r2SCAN+rVV10 with HSE06 band edges gives N substituting for S (NS) in Mo2Se3S in P3m1, No. 156 (growth conditions giving the lowest defect formation energy) a formation energy (E_F = E_g/2) of 1.38 eV.
HSE gives the (001) facet of BaAsF10B in Pnma, No. 62 (terminated by half a plane of F over 2 F, As, half a plane of F and 2 F, from the bulk band edges) an E_vac − E_VBM of 11.23 eV.
r2SCAN+U predicts that a disordered solid solution of SrV0.75Ru0.25O3 in Pm-3m, No. 221 has a formation energy per atom of -2.75 eV per atom.
r2SCAN+rVV10 predicts that the (001) facet of ScSbS3 in P2_1/m, No. 11 (terminated by 2 S over Sb, from the bulk band edges) has an E_vac − E_VBM of 5.71 eV.
r²SCAN predicts that a neutral vacancy on the O sublattice (VO) in BiGd3O7 in P-1, No. 2 (Wyckoff 2i, x = 0.29, y = 0.07, z = 0.51, oxygen-rich growth) has a formation energy of the unrelaxed defect of 3.53 eV and a net moment change of 0.0 μB.
r2SCAN with HSE06 band edges gives N substituting for O (NO) in ZrPtBa2O6 in Fm-3m, No. 225 (growth conditions giving the lowest defect formation energy) an E_form at the VBM (q = +1) of 2.61 eV, an E_form at the VBM (q = 0) of 3.90 eV and an E_form at the VBM (q = -1) of 5.61 eV.
r²SCAN gives the (10-11) facet of Ru3HfBa4O12 in R-3m, No. 166 (terminated by Ba over O, from the bulk band edges) an E_vac − E_VBM of 3.24 eV.
r2SCAN with HSE06 band edges predicts that a vacancy on the vanadium sublattice (v_V) in V2SnSrO8 in C2/c, No. 15 has a number of unpaired electrons in the -3 charge state of 0.00, a number of unpaired electrons in the -4 charge state of 1 and a number of unpaired electrons in the -5 charge state of 0.00.
r²SCAN predicts that dilute-limit Cu incorporation in gamma-AlTi in P4/mmm, No. 123 (remark: it replaces Al) has an enthalpy of solution at saturation of 0.23 eV and a ΔV on adding the solute of -2.2 Å³ per solute atom.
HSE gives C substituting for O (CO) in Pt3Mg2O8 in C2/m, No. 12 (crystallographic site 4i, (x, y, z) = (0.1, 0, 0.36)) (remark: further charges may be stable) an acceptor ionization energy (0/−1) of 1.90 eV and an E_CBM - E(0/−1) of 1.14 eV.
HSE predicts that Ni migration by the interstitial mechanism in SnO2 in P42/mnm (rutile, charge +2, unpaired electrons: 2) (remark: By the program's test, r2SCAN's top is a crossing of two electronic states, and not a smooth saddle) has a migration barrier along [0 0 1] of 0.80 eV.
r²SCAN predicts that dilute B substituting for Si (BSi) in tetragonal Pt2Si has an enthalpy of solution at saturation of 0.44 eV and a ΔV on adding the solute of -7.3 Å³ per solute atom.
HSE predicts that Al on Ge's site next to Al on Ge's site in α-quartz GeO2 in P3121 (remark: the host may rearrange around Al_Ge–Al_Ge(0)) has a binding energy of the complex for neutral defects (positive = bound) of 0.60 eV.
r²SCAN gives the (100) facet of GaNiTb in Pnma, No. 62 (terminated by half a plane of Tb over Tb) a workfunction of 2.77 eV.
DD-RSH-CAM gives a vacancy on the Se sublattice (VSe) in Zn4CdSe5 in R3m, No. 160 (position 3a, x/a = 0, y/b = 0, z/c = 0.64) an E(+2/0) - E_VBM of 0.66 eV and an E_CBM - E(+2/0) of 1.80 eV.
r2SCAN+rVV10 gives the (101) facet of ZrHoSb in I4/mmm, No. 139 (terminated by half a plane of Zr over Ho) an outward relaxation of surface Zr atoms relative to the slab center of -0.18 angstrom.
r²SCAN predicts that the (101) facet of TiO(SO4)·H2O in P2_12_12_1, No. 19 (terminated by half a plane of O over 2 O and O) has an occupied surface-state energy relative to the VBM of 0.34 eV and a directionally averaged tensile surface stress of 0.2 N/m.
r2SCAN+rVV10 predicts that the (100) facet of SO3 in P2_1/c, No. 14 (terminated by 2 O over S, from the bulk band edges) has a CBM depth below vacuum of 3.57 eV.
r²SCAN predicts that the (111) surface of Ba2SmNbO6 in Fm-3m (ending in half a plane of Sm over Ba) (remark: 4f levels left out) has a computed band gap energy at the crystal face of 2.13 eV.
r²SCAN predicts that a neutral vacancy on the Zr sublattice (VZr) in CuNiZr in Cmcm, No. 63 (Zr-rich limit) has a formation energy E_f of 3.71 eV.
r2SCAN with HSE06 band edges predicts that Cr on Y's site in NaY(PO4)F in C2/m (remark: further charges may be stable) has an E(+1/0) - E_VBM of 1.15 eV, a donor ionization energy (+1/0) of 6.37 eV, an acceptor ionization energy (0/−1) of 3.97 eV, an E_CBM - E(0/−1) of 3.55 eV, an E(−1/−2) - E_VBM of 6.78 eV and an E_CBM - E(−1/−2) of 0.74 eV.
r2SCAN with HSE06 band edges predicts that P on Si's site in Ag2SiO3 in P212121 (in equilibrium with the phases into which the crystal would decompose) has an E_form at the VBM (q = +1) of -0.13 eV and an E_form at the VBM (q = 0) of 1.80 eV.
r²SCAN gives the (110) facet of Ni8N in Fm-3m, No. 225 (terminated by half a plane of Ni over Ni4N) an outward relaxation of surface Ni atoms relative to the slab center of -0.20 angstrom.
r²SCAN gives the (110) facet of GaZnScY in F-43m, No. 216 (terminated by GaZnScY over GaZnScY) a workfunction of 3.73 eV.
r²SCAN gives Gd and Nb on each other's sites in Gd3NbO7 in C2221 (charge: 0) a formation energy of a close antisite pair of 1.50 eV.
r2SCAN+rVV10 predicts that MgHg4Se5 in I-4m2 has a V/N of 28.4 A^3/atom.
r2SCAN+rVV10 gives a random alloy of SnS0.5Te0.5 in Pnma a V/N of 28.8 A^3/atom.
r²SCAN predicts that the (100) facet of In4PtIrY2 in Amm2, No. 38 (terminated by In over YIr and, on the other side, terminated by In over YPt) has an averaged surface energy E_surf of 1.25 J/m^2 and a half the trace of the mean surface stress tensor (tensile positive) of 2.2 N/m.
r2SCAN with HSE06 band edges gives antisite Cu on the Al sublattice (CuAl) in 3R-AlCuO2 (growth conditions giving the lowest defect formation energy) (remark: further charges may be stable) a formation energy (E_F = E_g/2) of 0.20 eV.
HSE predicts that the Sr-Al pair (SrHf–AlHf) in ZrHfO4 in Pc, No. 7 (atomically ordered alloy) (remark: the host may rearrange around Al_Hf–Sr_Hf(0); the host may rearrange around Al_Hf–Sr_Hf(-1)) has an acceptor ionization energy (0/−1) of 0.78 eV and an E_CBM - E(0/−1) of 4.81 eV.
HSE predicts that N vacancy in Al11O15N in P1 (remark: further charges may be stable) has an E(+3/+1) - E_VBM of 1.65 eV, an E_CBM - E(+3/+1) of 4.30 eV, an E(+1/0) - E_VBM of 5.27 eV, a donor ionization energy (+1/0) of 0.69 eV, an acceptor ionization energy (0/−1) of 5.68 eV and an E_CBM - E(0/−1) of 0.28 eV.
HSE predicts that the (100) facet of Al3GaSb4 in P-43m, No. 215 (terminated by half a plane of GaAl over 2 Sb, from the bulk band edges) has a CBM depth below vacuum of 3.81 eV.